First-principles data

Ga_As near the Al2O3/cation-terminated In0.5Ga0.5As(001) interface, 0.7 Å deep in In0.5Ga0.5As from its bottom cation-terminated (001) interface with Al2O3 (interface 2), site with 2 Ga and 2 In nearest neighbors by r2SCAN (remark: one site in one model; includes a wider rearrangement of the stack; the defect moves or rebonds away from this site; not converged with the cell's size; the same calculation in HSE06 missed its lab check) -> effective Hubbard correlation energy U of the defect at charge +1 -0.25 eV
O-deficient site (V_O) with 2 F added, close to the a-Al2O3/a-InGaZnO4 interface, 2.4 Å into the a-InGaZnO4 from interface 1 by HSE06 (remark: one site in one model; a nearby site is lower; a lower state of another sort isn't counted; a lower structure may be missing; not checked against measurements) -> binding energy, positive = bound, referenced to 2 separate F interstitial atoms 6.3 Å into the amorphous InGaZnO4, at E_F = E_V(a-InGaZnO4) 2.88 eV
reaction of adsorbed NH3 with adsorbed O to form adsorbed NH2 and adsorbed OH on the Si-terminated (110) facet of Mo5Si3 by RPBE//rev-vdW-DF2 (remark: the barrier may be too low, as DFT didn't follow the whole path) -> activation barrier from reactants adsorbed at infinite separation 0.91 eV
elementary step CH3CH2OH* → CH3CH2O* + H* on CH3-covered Ru(0001) with 5.9 preadsorbed CH3 per nm², A = 1.02 nm² by harmonic transition-state theory on r²SCAN+rVV10//rev-vdW-DF2 (remark: the same calculation in rev-vdW-DF2 missed its lab check on clean surfaces' barriers) -> log10 of the rate constant of the forward reaction in s⁻¹ at 200 °C 6.8, log10 of the rate constant of the forward reaction in s⁻¹ at 300 °C 7.8, log10 of the rate constant of the forward reaction in s⁻¹ at 400 °C 8.6, log10 k_b (s⁻¹ per site, unit coverages) at 300 °C 1.4
tantalum diboride (TaB2) (P6/mmm), O at a vacancy trap on the Ta sublattice, O neighboring 2 B, incl. Ta vacancy formation, μ_O from H2O with H2 as product, μ_Ta from pure Ta by PBEsol on rescaled r²SCAN geometries (remark: not checked against measurements; the real crystal is probably full of vacancies, unlike this ideal one) -> solution energy E_sol excluding zero-point energy 3.77 eV, E_sol incl. r2SCAN ZPE 3.59 eV
cubic zinc sulfide, substitutional vanadium on the Zn site, net spin moment: 2 μB for charge +1, 3 μB for charge 0 by HSE06 (remark: such values missed their lab check) -> emission FWHM at 0 K for electron capture in charge state +1 0.27 eV, emission FWHM at 0 K for hole capture in charge state 0 0.27 eV
reaction RuCl* → Ru* + Cl* on Ru/Si-terminated CsCl-type RuSi(110) precovered with 14.4 Si per nm², A = 0.97 nm² by harmonic transition-state theory on optB88-vdW//rev-vdW-DF2 (remark: the same calculation in rev-vdW-DF2 missed its lab check on clean surfaces' barriers; the surface itself rearranges) -> log10 k_b (s⁻¹ per site, unit coverages) at 300 °C 9.3
wurtzite GaN (P63mc), Si on Ga's site next to a vacancy of Ga, net spin 2 μB at charge 0 and 1 μB at charge -1 by r2SCAN (remark: the spin is unsure; such values missed their lab check) -> emission FWHM at 0 K for electron capture in charge state 0 0.31 eV, emission FWHM at 0 K for hole capture in charge state -1 0.33 eV
NH2/NH-terminated β-Si3N4(0001) (6.0 and 6.0 nm⁻², respectively), etch step (*N)2(*NH)SiF + HF(g) + NH3(g) → (*N)(*NH)SiF2 + *NH + NH3(g) (HF breaking the Si-N back bond (to *N), with NH3 as the proton's relay), cell area 1.50 nm² by ωB97M-V//r²SCAN+rVV10 (remark: r2SCAN+rVV10 missed its lab check on barriers; a higher saddle may lie on the way; the saddle covers only a later part of the step; the saddle covers only part of the step) -> activation energy of the reverse reaction, measured from the adsorbed products 0.25 eV
hexagonal La2O3 (P-3m1), Y on La's site next to interstitial H, charge -1 by r2SCAN -> Bader charge on a single O atom at 3.2 Å from the defect centre -1.45 e, q_Bader(O) averaged over 2 atoms 3.8 Å from the defect center -1.39 e, q_Bader(O) averaged over 2 atoms 4.1 Å from the defect center -1.36 e, q_Bader(La) averaged over 2 atoms 4.6 Å from the defect center 2.08 e, Bader charge on a single O atom at 4.9 Å from the defect centre -1.45 e, Bader charge on a single O atom at 5.0 Å from the defect centre -1.36 e
PtAl2 (Fm-3m), free-standing 3.15 nm thick (100) film, 21 atomic layers, both faces Al-terminated by RPBE on rescaled r²SCAN geometries (remark: this method missed its lab check on elements' work functions) -> workfunction ϕ 3.89 eV
N diffusion along the Σ3 (112)[1-10] symmetric tilt grain boundary in bcc Ta by r2SCAN (remark: this method missed its lab check) -> diffusion activation energy along [1-10], including any defect formation 2.01 eV, diffusion activation energy along [11-1], including any defect formation 1.99 eV, activation energy difference relative to bulk diffusion, along the easiest direction 0.44 eV, Q_gb,min − Q_bulk + E_seg 0.06 eV